1. an extra H atom in amorphous Ti60Ni40, mean over cells, no tunneling: RPBE + harmonic transition-state theory on rescaled r²SCAN geometries and vibrations (remark: the same calculation in r2SCAN missed its lab check on diffusion barriers; for H in metallic glasses such barriers are mostly above the measured ones; a learned potential made the glass; may be off by several orders of magnitude) log10 diff. coeff. (m²/s) at 25 °C -16.2, log10 diff. coeff. (m²/s) at 100 °C -14.3, log10 diff. coeff. (m²/s) at 400 °C -10.7